Computed values

- Si2N2O (Cmc2_1, orthorhombic), F–P defect pair (F_O–P_Si), charge -1, spin 1/2, about C1 symmetry, nucleus: Si with 1 O at 1.63 Å and 3 N at 1.70 to 1.73 Å, 4.7 Å from the atom with the most spin: PBEsol on HSE06 geometries (remark: this charge is never the stable one) Voronoi atomic spin population ρ 0.012 electrons
- gaseous BH3(thf), name: trihydrido(tetrahydrofuran)boron: binary-encounter-Bethe (BEB) theory on G0W0 levels//ωB97X-D3(BJ) (remark: not checked against measurements) total cross section for ionization by electron impact at 100 eV 15.0 Å², total cross section for ionization by electron impact at 200 eV 12.0 Å², total cross section for ionization by electron impact at 500 eV 7.03 Å², total cross section for ionization by electron impact at 1000 eV 4.27 Å²